vdW-DF-cx run on As1 H1 Sr1 (space group R3m), ε_biax = +0.75% in the (0001) plane finished: m_h* (harmonic average over directions) = 0.234 m₀, E(ε) − E(0) = 0.570 meV/atom, average in-plane stress (tensile positive) = 0.550 GPa
mBEEF run on cadmium aluminum telluride CdAl2Te4 (space group P-42m) finished: electron effective mass m* = 0.18 m₀
MACE-MPA-0 (machine-learned potential) run on gadolinium copper silicide GdCuSi (space group P63/mmc), ε_biax = -3% in the (10-10) plane finished: mean atomic volume = 18.4 Å3/atom
DFT-r2SCAN run on cotunnite HfO2 (space group Pnma), +1% uniaxial strain along [010] finished: distance from Hf to its farthest first-shell neighbor = 2.563 Å, mean transverse strain ε_trans = -0.237 %
DFT-HSE06 run on Ni-Au-In-Bi compound Ni3AuInBi (space group P-6m2) finished: electronic DOS in a window of about ±0.2 eV centered on the Fermi energy = 0.318 states/eV per atom
DFT-r2SCAN run on In3AlP2Sb2 (space group P3m1), +0.5% biaxial strain in the (10-10) plane finished: unit cell dimension c = 14.38 Å, calculated density = 4.851 g/cm^3, average distance from each atom to its closest neighbor = 2.594 Å, shortest bond length from In to its first coordination sphere = 2.572 Å, distance from In to its farthest first-shell neighbor = 2.843 Å, (10-10) out-of-plane strain = -0.469 %
DFT-r2SCAN run on Ge1 Si10 Sn1 (space group P3m1) finished: G_VRH = 58.70 GPa, E_Hill = 143.8 GPa, elastic tensor component C11 = 168.8 GPa, elastic tensor component C12 = 53.02 GPa, elastic tensor component C13 = 37.31 GPa, elastic tensor component C33 = 192.5 GPa
MACE-MPA-0 (machine-learned potential) run on Ti-Nb-Pd compound TiNbPd8 (space group P4/m) finished: elastic tensor component C44 = 94.53 GPa, Poisson's ratio (Voigt–Reuss–Hill average) = 0.338, v_L (polycrystal) = 4.865 km/s, transverse elastic wave velocity in the polycrystal = 2.407 km/s, Debye temperature derived from elastic moduli = 322.4 K
DFT-HSE06 run on Pd-In-Sn compound PdInSn4 (space group P4/mmm) (remark: without LO-TO splitting) finished: top zone-centre optical mode = 141 cm⁻¹
DFT-HSE06 run on Ti-Pd-In compound Ti6PdIn (space group Pm-3), pressurized to 1.5 GPa finished: electronic DOS in a window of about ±0.2 eV centered on the Fermi energy = 0.610 states/eV per atom
GW (G0W0@r2SCAN) run on Bi3 Ga1 S3 Te3 (space group Pm), ε_biax = +1.2% in the (001) plane finished: photon energy at which the absorption coefficient reaches 10 μm⁻¹ = 2.130 eV, reflectance at 589 nm = 42.58 %, index of refraction at 589 nm = 4.714, imaginary part of the refractive index at 589 nm = 0.434, index of refraction at 193 nm = 0.938, imaginary part of the refractive index at 193 nm = 1.816
DFT-PBEsol run on NiCo6In (space group P4/mmm), on the lattice of NiCo6Al finished: electronic DOS in a window of about ±0.2 eV centered on the Fermi energy = 1.363 states/eV per atom, spin polarization ratio near the Fermi energy = -70.38 %, maximum spin magnetic moment on a single atom = 1.567 μ_B, magnetocrystalline anisotropy energy (MAE, easy axis positive) = 0.028 meV/atom, magnetocrystalline anisotropy constant K (K > 0 for an easy axis) = 0.425 MJ/m³, m_L (most magnetic element) = 0.067 μ_B